First-principles data

Crystal	System	Functional	Remark	Result
wet-etch step in which aqueous H2PO4⁻ breaks the Ta-O bond of the Ta2O5 cluster model TaO(OH)2-OTaO(OH)2	3 further explicit waters, etchant at 1 mol/L, an alternative to the lowest path found, a path on which the metal first binds the new group	LC-ωPBE-D3(BJ)/SMD//B3LYP-D4	this method missed its lab check; rough, as a constrained structure stands in for a saddle; the metal has fewer neighbors than in many solids, so may react far more easily than its film; the metal may hold too few waters; ωB97M-V's barriers on metals are below measured ones; forms with a further bridge, which can be much lower, were left out	largest free energy barrier at 25 °C measured from the reactants or any preceding minimum 57.0 kJ/mol
H3PO4 attack on a Cd(OH)(H2O)2-TeH cluster representing CdTe with Cd–Te bond rupture in aqueous medium	3 further explicit waters, etchant at 1 mol/L, an alternative to the lowest path found, direct path with no adduct	ωB97M-V/SMD//B3LYP-D4	this method missed its lab check; the metal has fewer neighbors than in many solids, so may react far more easily than its film; the metal may hold too few waters; ωB97M-V's barriers on metals are below measured ones	largest free energy barrier at 25 °C measured from the reactants or any preceding minimum 55.9 kJ/mol
H2SO5-induced oxidation in water of the Ge–Si linkage in a GeH(OH)2–SiH3 cluster representing SiGe	3 further explicit waters, etchant at 1 mol/L, its parts already together, multistep oxidation	PBE0-D3(BJ)/SMD//B3LYP-D4	this method missed its lab check; ωB97M-V's barriers for Ge and SiGe are far above those from measured etch rates	largest free energy barrier at 25 °C measured from the reactants or any preceding minimum 77.5 kJ/mol; decadic logarithm of the Eyring–Polanyi rate per bond in s⁻¹ at 25 °C with the pre-formed etchant complex at 1 mol dm⁻³ -0.8
HF attack on an In(OH)2(H2O)-AsH2 cluster representing InAs with In–As bond rupture in aqueous medium	2 further explicit waters, etchant at 1 mol/L, a path on which the metal first binds the new group	r2SCAN-D4/SMD//B3LYP-D4	this method missed its lab check; the metal has fewer neighbors than in many solids, so may react far more easily than its film; the metal may hold too few waters; ωB97M-V's barriers on metals are below measured ones	largest free energy barrier at 25 °C measured from the reactants or any preceding minimum 91.1 kJ/mol; base-10 logarithm of the per-bond Eyring rate in s⁻¹ at 25 °C and an etchant concentration of 1 mol L⁻¹ -3.2
Si-Si bond oxidation of SiH3-SiH3 (silicon cluster model) by H2O2 in aqueous solution	no further explicit waters, etchant at 1 mol/L, one-step oxidation	r2SCAN-D4/SMD//B3LYP-D4	this method missed its lab check; another saddle is lower in this method	largest free energy barrier at 25 °C measured from the reactants or any preceding minimum 152.1 kJ/mol; base-10 logarithm of the per-bond Eyring rate in s⁻¹ at 25 °C and an etchant concentration of 1 mol L⁻¹ -13.9
aqueous PAA/HF oxidation of the Si-H bond, with Si(SiH3)F2-H as a cluster model of silicon	3 further explicit waters, etchant at 1 mol/L, its parts already together, multistep oxidation	r2SCAN-D4/SMD//B3LYP-D4	this method missed its lab check	largest free energy barrier at 25 °C measured from the reactants or any preceding minimum 26.9 kJ/mol; decadic logarithm of the Eyring–Polanyi rate per bond in s⁻¹ at 25 °C with the pre-formed etchant complex at 1 mol dm⁻³ 8.1
Si-N cleavage reaction in the SiN_x wet etch by aqueous H3PO4 (model cluster Si(NH2)3-NH2)	no further explicit waters, etchant at 1 mol/L, an alternative to the lowest path found, associative path	ωB97M-V/SMD//B3LYP-D4	this method missed its lab check; ωB97M-V's Si-N barriers are far below those from measured etch rates	largest free energy barrier at 25 °C measured from the reactants or any preceding minimum 33.2 kJ/mol
aqueous cleavage of the Si-O bond of Si(OH)3-OPO(OH)2 (a cluster model of phosphosilicate glass) by HF2⁻ with NH4⁺	3 further explicit waters, etchant at 1 mol/L, its parts already together, associative path	r2SCAN-D4/SMD//B3LYP-D4	this method missed its lab check	largest free energy barrier at 25 °C measured from the reactants or any preceding minimum 32.7 kJ/mol; decadic logarithm of the Eyring–Polanyi rate per bond in s⁻¹ at 25 °C with the pre-formed etchant complex at 1 mol dm⁻³ 7.1